Computed values

| Formula | System | Functional | Remark | Segregation energy from an interstitial site in bulk IrAl (negative if bound) [eV] |
|---|---|---|---|---|
| H in an interstitial site at the commensurate IrAl(110)/TaN(0001) interface, TaN in the WC-type structure with Ta termination | preferred interstitial site, one solute in every 1.14 nm², 9:16 surface cells coincident, 5.9° twist, TaN lattice strained by -0.4% and -4.2% | r²SCAN | not checked against measurements; an idealized interface, with no sites tried inside the TaN | -1.64 |
| interstitial N at the Σ3 (111)[1-10] symmetric tilt grain boundary in CsCl-type IrAl | most stable interstitial site, one solute atom per 0.62 nm² | r²SCAN | not checked against measurements | -2.52 |